Simulation summary

r2SCAN+rVV10 gives the reaction [C5H14NSi]* + Hf(NEtMe)4 → NEtMe* + [C5H14NSi]Hf(NEtMe)3* (Hf(NEtMe)4 = tetrakis(ethylmethylamido)hafnium) at a full inhibitor layer of (dimethylamino)trimethylsilane (bound by SiMe3(NMe2) → SiC5H14N* + ½ H2; 1.9 per nm²) on clean Ru(0001) (in-plane cell area 1.57 nm²) (remark: not checked against measurements) a ΔEr for forming the adsorbed products from the non-interacting reactants of 0.14 eV.
TASK gives a Si dangling bond (backed by two Si and one Ge, a centre of the Pb family) with B in place of the Si near the interface of SiO2 on Si0.5Ge0.5(001) strained to Si (0.9 Å into the Si0.5Ge0.5 from interface 1) (remark: one site in one model; shallow levels aren't counted) an energetically favoured charge state with EF at the top of the Si0.5Ge0.5 valence band of 0.00 e and a stable charge state at the CBM of Si0.5Ge0.5 of -1 e.
rev-vdW-DF2 predicts that the elementary step (CH3)3CNH2* + * → CH3C(CH2)(CH3)NH2* + H* on Ni(111) (remark: this method missed its lab check) has an Ea from the adsorbed reactant of 0.78 eV and an ETS relative to the gas-phase reactant of -0.46 eV.
DFT (r2SCAN) predicts that a Ga atom (neighbours O at 1.80, 1.84 and 1.91 Å; H at 1.59 Å; nearest metal Ga at 3.02 Å; 1.59 Å from the defect) at an O vacancy holding one H (charge -1; as H on metal; the missing O was bonded to 2 Ga and 2 Zn; nearest metals Zn at 1.3 Å, Zn at 1.6 Å, Ga at 2.3 Å, In at 2.8 Å and Ga at 3.2 Å) in amorphous InGaZnO4 quenched at 3 K/ps (remark: such values missed their lab check; a learned potential made the glass; it may ionize in a larger cell; metals trap two of the electrons, and in HSE06 such forms are almost never as stable as charge +1) has a quadrupole interaction constant C_Q of the ⁷¹Ga nucleus of 20.2 MHz and an asymmetry parameter η of the electric field gradient tensor of 0.47.
r2SCAN+rVV10 predicts that a free-standing (001) film of 5 cation layers cut from monoclinic (P21/c) ZrO2 (bare) (remark: not checked against measurements) has an average net cation charge from Bader analysis in cation layer 1 from the surface, mean of both surfaces of 2.60 e, an average net cation charge from Bader analysis in cation layer 2 from the surface, mean of both surfaces of 2.67 e and an average net cation charge from Bader analysis in cation layer 3 from the surface, mean of both surfaces of 2.67 e.
ωB97M-V//ωB97X-D3(BJ) predicts that Ge(OH)2 → Ge(OH) + OH (gas phase) (remark: not checked against measurements) has a bond dissociation energy (BDE) at 0 K of 4.52 eV.
binary-encounter-Bethe (BEB) theory on Hartree-Fock orbitals with an ωB97M-V threshold gives gaseous Co(C2H4)2 (name: bis(ethylene)cobalt) (remark: not checked against measurements; its ionization threshold is unsure; Hartree-Fock's electronic state may differ from DFT's; spin-contaminated) a σ_ion (total, electron impact, 8 eV) of 0.668 Å², a σ_ion (total, electron impact, 10 eV) of 1.36 Å², a σ_ion (total, electron impact, 12 eV) of 2.10 Å², a σ_ion (total, electron impact, 15 eV) of 3.43 Å², a σ_ion (total, electron impact, 20 eV) of 6.08 Å² and a σ_ion (total, electron impact, 30 eV) of 10.1 Å².
HISS + one-dimensional multiphonon theory with HSE06 coupling gives the Vac_Si–Vac_C pair in 4H-carborundum [P63mc, no. 186] (hk configuration, Si(h) and C(k) sites, total magnetic moment 1 μ_B for q = +1 and 2 μ_B for q = 0) (remark: the spin is unsure; may be a broken-symmetry spin state; other routes probably dominate; such values missed their lab check badly, and real capture can be far faster) a hole-capture cross section of the 0 charge state at room temperature, direct multiphonon process of 7.8e-22 cm².
DFT (r2SCAN) gives the point defect Zn_Ga in zinc blende gallium(III) arsenide [F-43m, no. 216] (net charge -1 e) a direction-independent on-site spring constant k of zinc of 7.1 eV/Å².
ωB97M-V/SMD//B3LYP-D4 with no outer waters predicts that [Pb(C2H2N3)(H2O)3]⁺ dissolved in water (distorted seesaw, singlet, ligand bound by 1 ring N; ligand, in any protonation state: 1,2,4-triazole) has an IAO partial charge of Pb of 1.33 e, an intrinsic atomic orbital charge on the 1,2,4-triazole ligand of -0.61 e, an IAO charge per coordinated H2O (avg.) of 0.09 e and a net atomic charge of the most positive H from IAO population analysis of 0.426 e.
DD-PBE0 on HSE06 geometries predicts that the Vac_O–Vac_O pair in hexagonal lanthanum(III) oxide [P-3m1, no. 164] (charge -3, spin 3/2, on the O site with 4 La at a mean 2.39 Å and the O site with 4 La at a mean 2.39 Å, about C2h symmetry, nucleus: La with 7 O at 2.37 to 2.78 Å, 3.8 Å from the atom with the most spin, mean of 2 alike) (remark: the ground state is unsure) has a spin density integrated over the atom's Voronoi cell of -0.064 electrons.
DFT (r2SCAN) gives interstitial Li in amorphous Ta2N (largest interstitial voids as initial sites, relaxed, arithmetic mean over sites) (remark: this method missed its lab check; a learned potential made the glass; the glass settled further at some sites; other atoms move most in some hops; single hops understate the barrier to diffusion) an energy barrier of the most facile single hop of 1.41 eV and a dissolution energy at the saddle point of the lowest-barrier hop, relative to bulk Li of 1.18 eV.